Calculations on a Mg–Zn defect pair (MgIn–ZnIn) in bixbyite In₂O₃ (Ia-3, No. 206) (charge 0, on the In site with 6 O at 2.13 to 2.23 Å, atom: O with 1 O at 1.52 Å, 1 Mg at 2.05 Å and 2 In at 2.37 to 2.39 Å, 2.1 Å from the defect) with HSE06 ΔSCF on r²SCAN geometries (remark: such values missed their lab check) yield an O 1s core-level shift relative to the perfect crystal of 2.21 eV.

With RPBE//r²SCAN+rVV10, we obtain for the ligand transfer F* + Al(CH3)3 → CH3* + AlF(CH3)2, which hands CH3 to a top Sc atom (originally bonded to 6 F) on sixfold-coordinated site on ScF₃(100) (periodic surface cell, 1.62 nm² in area) (remark: r2SCAN+rVV10 missed its lab check on barriers; a higher saddle may lie on the way; a lower path may exist) an energy barrier from the adsorbed state of 0.70 eV, a ΔE_TS (relative to the separated reactants) of 0.29 eV, an activation energy of the reverse reaction, measured from the adsorbed products of 0.83 eV and an overall activation barrier including product desorption (maximum energy increase from any state to a subsequent one) of 1.10 eV.

With PBEsol on r²SCAN geometries, we obtain for an O vacancy (1.7 Å into the monoclinic HfO2(010) from the electrode's outer plane; nearest its centre are Hf at 2.0 Å, Mo at 2.1 Å and Mo at 2.2 Å) in a stack of Mo(110)/m-HfO₂(010)/Mo(110) stack with 5.6 extra O atoms per nm² (remark: atoms' shifts narrowly missed their lab check; one small model of the interface) a defect-induced initial-state O 1s core-level shift for one atom 3.4 Å from the defect center of 0.00 eV, a defect-induced initial-state Mo 3d core-level shift for one atom 3.7 Å from the defect center of -0.01 eV, a defect-induced initial-state O 1s core-level shift for one atom 3.7 Å from the defect center of 0.04 eV, a defect-induced initial-state O 1s core-level shift for one atom 3.8 Å from the defect center of 0.05 eV and a defect-induced initial-state Hf 4f core-level shift for one atom 3.9 Å from the defect center of 0.00 eV.

With r²SCAN+rVV10, we obtain for Pd_4/α-cristobalite SiO₂(101), F coverage 4.9 per nm² (minimum-energy piled-up or vertical arrangement) a smallest Pd-Pd separation within the cluster of 2.50 angstrom, a shortest distance to a surface O atom of 2.44 angstrom, a cluster net charge from Bader analysis of 0.06 e, a Σm_Hirshfeld over the cluster atoms (spin only) of 1.9 μ_B and a cluster–support adhesion energy, E_adh (gas-phase cluster fixed in the adsorbed geometry as reference, positive for binding) of 1.04 eV.

Calculations on Ti_i in amorphous HfO₂ (q = +4 e, averaged over the simulation cells) with r2SCAN (remark: not checked against measurements; a learned potential made the glass; a saddle is unconfirmed; a lower path may be missing; may be too low, as a lower state was found) yield a migration barrier over 10 Å from the lowest-energy site of 3.86 eV.

With r2SCAN, we obtain for a regular Hf-O bond in the near-interface region of HfO₂ on the In-terminated (001) surface of InAs (3.2 Å into the amorphous HfO2 from interface 1, the upper cation-terminated (001) face of InAs against HfO2, total charge 0, reaction: among the atoms of Hf-O + H2, a step that breaks In-O, In-O, O-Hf, O-Hf, Hf-O and H-H and forms In-O, In-H, O-Hf, O-H, O-Hf, Hf-O and Hf-O) (remark: one path at one site in one model; a more direct path may be much lower; only H's modes are counted; not checked against measurements) a ΔE_ZPE‡ (forward, H) of -0.056 eV, a zero-point vibrational energy (ZPVE) correction to the forward barrier height, deuterium case of -0.039 eV, a change in reverse barrier height due to zero-point energy, H case of -0.108 eV, a zero-point vibrational energy correction to the reverse activation barrier, deuterium isotope of -0.077 eV, a change in reaction energy due to zero-point energy, for hydrogen of 0.053 eV and a reaction-energy shift from zero-point motion for ²H of 0.037 eV.

With RPBE//rev-vdW-DF2, we obtain for I adatom added to Al/Ni-terminated NiAl(110) precovered with I at 7.5 nm⁻² (slab area 0.94 × 10⁻¹⁴ cm² per cell) (remark: the same calculation in rev-vdW-DF2 missed its lab check on clean surfaces; the layer rearranges into a higher form than its reference, and a lower one may exist) an adsorption energy, with more negative values meaning stronger binding of -0.86 eV and a coverage-induced change in adsorption energy from the clean surface (positive if weaker) of 1.28 eV.

With binary-encounter-Bethe (BEB) theory on G0W0 levels//ωB97X-D3(BJ), we obtain for gaseous PbCl2 (name: lead dichloride) (remark: not checked against measurements; too low, as an outer core shell is left out) a total electron-impact ionization cross section at 100 eV of 10.7 Å², a total electron-impact ionization cross section at 200 eV of 7.96 Å², a total electron-impact ionization cross section at 500 eV of 4.42 Å² and a total electron-impact ionization cross section at 1000 eV of 2.62 Å².

With PBEsol on r²SCAN+rVV10 geometries, we obtain for a free-standing 6-cation-layer (100) slab of body-centred tetragonal P42/mnm AlN (hkl for a 5.3 × 5.3 × 3.1 Å cell, 2×1 in-plane cell, +2 HF per face per 33 Å²) (remark: not checked against measurements) a surface energy γ (mean of both faces, relative to the crystal and free HF at 0 K) of -1.08 J/m^2, an E − E(bulk P63mc wurtzite + free HF) at 0 K of -106.4 meV per cation, a ΔE_parent−wz with bulk wurtzite (P63mc) as reference of 76.8 meV per cation and a ΔE per adsorbed HF with respect to the clean film (negative when adsorption is favored) of -2.827 eV.

With ωB97M-V//ωB97X-D3(BJ), we obtain for the gas-phase protolysis Sn(CH3)3Cl + HCl → Sn(CH3)2Cl2 + CH4 a transmission coefficient κ (Eckart tunneling, highest TS, 100 °C) of 2.5, a transmission coefficient κ (Eckart tunneling, highest TS, 200 °C) of 1.7, a transmission coefficient κ (Eckart tunneling, highest TS, 300 °C) of 1.4 and a transmission coefficient κ (Eckart tunneling, highest TS, 400 °C) of 1.3.

With harmonic transition-state theory on rev-vdW-DF2, we obtain for adsorbed Al(CH₃)₂Cl₂ splitting into adsorbed Al(CH₃)Cl₂ and CH₃ on θ-CuAl₂(101) (Al/Cu-terminated) (remark: this method missed its lab check on barriers; DFT didn't follow the whole path) a log10 of the forward rate coefficient in s⁻¹ at 200 °C of 4.5, a log10 of the forward rate coefficient in s⁻¹ at 300 °C of 5.8, a log10 of the forward rate coefficient in s⁻¹ at 400 °C of 6.8 and a log10 of the site-normalized backward rate constant in s⁻¹ at unit coverages, 300 °C of 2.6.

With ωB97M-V//ωB97X-D3(BJ), we obtain for the gas-phase dissociation YCp2(SiH3)⁺ (rearranged) → YCp2 + SiH3⁺ (remark: not checked against measurements) a D(0 K) of 3.88 eV.

With r²SCAN+rVV10, we obtain for the etch step *TiF + HF(g) → *TiF-F + H (on 1 O), where F is shared with Ti (HF splitting its H-F bond) on fluorinated anatase TiO2(101), with 5.2 terminal F and 5.2 bridging F per nm² (at a site with one Ti that starts bonded to O at 1.86, O at 1.93, O at 1.93, O at 1.96, O at 2.00 and F at 1.98 Å, 1.16 nm² cell) (remark: the product has a lower form; charges from the smooth valence density) a summed Bader partial charge of the atoms supplied by the gas (after reaction, before product desorption) of 0.03 e.

Calculations on Ru substituting for Al at the Σ11 (113)[1-10] symmetric tilt grain boundary in L12 Al3Sc (one solute atom per 1.11 nm²) with RPBE (remark: not checked against measurements) yield a ΔW_sep per solute atom (Rice-Wang), as-cleaved solute site, negative for embrittlement of 0.17 eV.

With r²SCAN ΔSCF on HSE06 geometries, we obtain for an added F atom (bonded to 2 Al at 1.78 to 1.79 Å with an angle of 152°; 1.2 Å into the amorphous Al2O3 from the interface) at an O vacancy with added 2 F (charge 0; 0.9 Å into the amorphous Al2O3 from the interface) in a stack of a-Al₂O₃/β-Ga₂O₃(-201) (remark: atoms' shifts narrowly missed their lab check; one small model of the interface; the glass has partly ordered) a core-level F 1s binding energy (from the valence band maximum of β-Ga2O3, calibrated to one measured line) of 684.00 eV.

Calculations on the reaction Al(N(CH3)2)2(CH3)* → Al(N(CH3)2)(CH3)* + N(CH3)2* on Al-terminated D023-ZrAl3(110) with harmonic transition-state theory on optB88-vdW//rev-vdW-DF2 (remark: the same calculation in rev-vdW-DF2 missed its lab check on barriers) yield a log10 of the forward rate coefficient in s⁻¹ at 200 °C of 6.9, a log10 of the forward rate coefficient in s⁻¹ at 300 °C of 8.1, a log10 of the forward rate coefficient in s⁻¹ at 400 °C of 8.9, a log10 of the site-normalized backward rate constant in s⁻¹ at unit coverages, 300 °C of 3.9 and a log10 of the reactive sticking coefficient at 300 °C of 0.0.

Calculations on an In monomer at a close-packed step on Au(100) with RPBE yield an E_step − E_terrace (adatom at the lower step edge) of -0.034 eV.

With HSE06, we obtain for substitutional defect Br_Se in an unsupported InSe sheet one monolayer thick (remark: such values missed their lab check) a transition level (-/+) above E_v of 1.93 eV, a transition level (-/+) below E_c of 0.34 eV and a (+1/-1) charge transition level relative to the vacuum level of -4.51 eV.

With r²SCAN-D4/SMD//B3LYP-D4, we obtain for the wet-etch step in which HCl in water breaks the Ga-N bond of the GaN cluster model Ga(OH)F(H₂O)-NHGa(OH)₂(H₂O) (3 extra explicit H2O, [preassociated etchant] = 1 M, via initial coordination of the entering group to the metal) (remark: this method missed its lab check; includes the metal's uptake of water; the metal may hold too few waters; forms with a further bridge, which can be much lower, were left out) a G(reactant complex) − G(separated reactants) at 25 °C of -40.7 kJ/mol, a ΔG of TS1 for Ga-Cl bond formation at 25 °C with respect to the separate reactants of -11.2 kJ/mol, a G(intermediate) − G(separated reactants) at 25 °C (bond intact, new non-aqua ligand on the metal) of -44.3 kJ/mol, a Gibbs free energy of TS2 (Ga–N bond cleavage) relative to the separated reactants at 25 °C of 10.8 kJ/mol and a product-complex free energy at 25 °C, referenced to the free reactants of -60.6 kJ/mol.

With r2SCAN, we obtain for vanadium at the Mg position in MgAl₂O₄ spinel (Fd-3m, No. 227) a m_loc(V), q = +1, PAW-sphere projection of 1.84 μ_B, a m_loc(V), q = 0, PAW-sphere projection of 2.58 μ_B and a m_loc(V), q = -1, PAW-sphere projection of 2.98 μ_B.

With r²SCAN molecular dynamics, we obtain for the recoil ejection of Si from the surface of rearranged form of amorphous Si3N4 with NH2 and NH, then modified (added HF: 3.4 per nm²) (kick along the outward normal to the Si atom and not to its ligands, which has 3 Si-N and 1 Si-F bonds to the surface or its ligands and lies 2.02 Å below the highest atom, 1.16 nm² cell at 0 K) (remark: not checked against measurements; it probably has to squeeze past another atom; a learned potential made the glass) a minimum recoil energy for the Si to leave as SiF of 18.5 eV.

Calculations on an O atom (neighbours Zn at 1.94 Å (which has 4 O), Zn at 1.95 Å (4 O), In at 2.11 Å (5 O); 3.9 Å from the defect) at an O vacancy (charge 0; the missing O was bonded to 1 In and 3 Zn; nearest metals Zn at 1.6 Å, Zn at 2.1 Å, Zn at 2.3 Å, In at 2.6 Å and Zn at 3.3 Å) in amorphous In-Zn mixed oxide with a molar In-to-Zn ratio of 1:5 with LAK on r²SCAN geometries (remark: such values missed their lab check; a learned potential made the glass) yield an electric quadrupole coupling constant C_Q of the O-17 nucleus of -3.55 MHz and an electric field gradient asymmetry parameter of 0.69.

With PBEsol, we obtain for perovskite BaTiO3 with 4 Bi for Ba and 4 Sc for Ti in 8 formula units (one quasi-random cell, stress-free, space group Cc, pseudocubic axes a ≤ b ≤ c) (remark: the same calculation in r2SCAN+rVV10 missed its lab check; the cell is polar, so this may be a frozen ferroelectric's response) an a-axis soft-mode frequency of 125 cm⁻¹, a wavenumber of the soft transverse optical phonon polarised along b of 125 cm⁻¹, a c-axis soft-mode frequency of 177 cm⁻¹, a relative weight of the soft mode in the phonon part of the permittivity (E ∥ a) of 0.18, a soft-mode fraction of the ionic dielectric constant along b of 0.18 and a soft-mode fraction of the ionic dielectric tensor component ε_ion,cc of 0.08.

With ωB97X-D3(BJ), we obtain for the gas-phase addition Ta((CH3)3CN)(N(CH3)2)3 + Si2H6 → Ta(SiH3NC(CH3)3)(N(CH3)2)3(SiH3) an entropy of activation at 298 K and 1 bar (singlet pathway, from separated reactants) of -203.1 J/(mol K) and a change in zero-point energy on going from the free reactants to the singlet transition state of 11.4 kJ/mol.

With ωB97M-V/C-PCM//B3LYP-D4, we obtain for Ga–N bond breaking in Ga(OH)F(H₂O)-NHGa(OH)₂(H₂O) (GaN model cluster) by H₂O₂(aq) with its O–O bond retained (3 additional explicit waters, etchant concentration 1 mol/L, via initial coordination of the entering group to the metal) (remark: this method missed its lab check; the metal has fewer neighbors than in many solids, so may react far more easily than its film; the metal may hold too few waters; ωB97M-V's barriers on metals are below measured ones; forms with a further bridge, which can be much lower, were left out) a Gibbs energy of activation at 25 °C taken as the largest increase from the reactants or any preceding minimum of 65.4 kJ/mol and a decadic logarithm of the Eyring–Polanyi rate per bond in s⁻¹ at 25 °C with etchant at 1 mol dm⁻³ of 1.3.

Calculations on the band of the Si-Si stretch of SiH3 bonded to Si (mixed with the motion of the slab's own bonds; 2 modes per cell) at the reacting site after the step Si2H6(g) → SiH3* + SiH3* (at two neighbouring top atoms (bare Si and bare Si)) on H-terminated Si(111) (apart from the reaction site) (computational cell 1.2 nm² in area) with rev-vdW-DF2 (remark: the product may have lower forms) yield a d_avg of the bonds involved in the stretching mode of 2.357 angstrom.

Calculations on an Al atom (bonded to 4 O at 1.71 to 1.81 Å; 1.9 Å from the defect's centre; 1.9 Å into the amorphous Al2O3 from the interface) at an O vacancy (charge +2; at the interface) in a stack of Al₂O₃ on In₀.₅Ga₀.₅As(001) with cation termination with PBEsol ΔSCF on HSE06 geometries (remark: atoms' shifts narrowly missed their lab check; one small model of the interface; the alloy is an ordered stand-in; the frozen core made Al's shifts 12% off in test molecules) yield a defect-induced shift in the Al 2p binding energy of the same atom of 0.99 eV, a ΔE_B^initial(Al 2p) vs. the same atom without the defect of 0.94 eV and a final-state term of ΔE_B(Al 2p) relative to the same atom in the defect-free model of 0.05 eV.

With HSE06, we obtain for a Si-vacancy complex (SiC–VC) in C (Fd-3m, No. 227) (net magnetization 2 μB (q = 0), 1 μB (q = -1)) (remark: such values missed their lab check) a PL FWHM (0 K, electron capture, initial charge 0) of 0.24 eV and an emission linewidth at 0 K for hole capture by the -1 charge state of 0.14 eV.

With r²SCAN-D4/SMD//B3LYP-D4 with no outer waters, we obtain for the aqueous conversion of [Pd(C2HO4)(H2O)3]⁺ (square planar, singlet, ligand bound by 1 carboxyl O, protonated at carboxyl O) to [Pd(C2HO4)(H2O)2]⁺ (square planar, singlet, ligand bound by 2 carboxyl O, protonated at carboxyl O) (balanced by liquid water; ligand, in any protonation state: oxalate) (remark: not checked against measurements) a standard Gibbs free energy change at 25 °C of 7.2 kJ/mol.

With r2SCAN, we obtain for an O atom (bonded to 2 Ga and 1 Zn; to 3 Ga and 1 Zn without the defect; 2.87 Å from the defect) at an O vacancy holding two H (charge +2; as one H on metal and a hydroxyl; the missing O was bonded to 3 Ga; nearest metals Ga at 1.6 Å, Ga at 2.6 Å, Ga at 3.0 Å, Ga at 3.3 Å and Ga at 3.3 Å) in amorphous Ga-Zn mixed oxide with a molar Ga-to-Zn ratio of 5:1 (remark: such values missed their lab check; a learned potential made the glass) an electric quadrupole coupling constant C_Q of the O-17 nucleus of 4.66 MHz and an electric field gradient asymmetry parameter of 0.28.

With HSE06, we obtain for N-on-O substitution near the SiO₂/polar GaN interfaces (N-face (000-1) GaN/a-SiO₂ interface 2, site 2.6 Å into the SiO₂, bonded to 2 Si) (remark: one site in one model; this method missed its lab check) an A_iso(14N) of the atom with the highest spin population, q = +2 of 43.5 MHz.

With r²SCAN ΔSCF, we obtain for a Ga atom (with a share of the trapped electrons; neighbours O at 1.86, 1.90, 2.04 and 2.17 Å; nearest metal In at 2.71 Å; 1.86 Å from the defect) at an O vacancy with one H 2.8 Å away (charge -1; as H on metal; the missing O was bonded to 2 In and 2 Ga; the metals nearest to the vacant site are In at 1.8 Å, Ga at 1.9 Å, In at 2.2 Å, Ga at 2.5 Å and Ga at 3.6 Å) in amorphous In-Ga mixed oxide with a molar In-to-Ga ratio of 2:1 (remark: not checked against measurements; a learned potential made the glass; metals trap two of the electrons, and in HSE06 such forms are almost never as stable as charge +1; includes a lasting rearrangement of the glass; without the cell's charged background, about 0.2 eV higher per unit of positive charge) a ΔBE(Ga 2p) relative to the Ga mean in the defect-free film of -0.43 eV.